Simulation summary

* tetragonal Mg30CoAlO32 in #123: r2SCAN+U (remark: the magnetic order is undecided) magnetic moment 0.0 μB per atom
* tetragonal Ca4MnSe5 in #82: r2SCAN+rVV10 (remark: the magnetic order is undecided) magnetic moment 0.5 μB per atom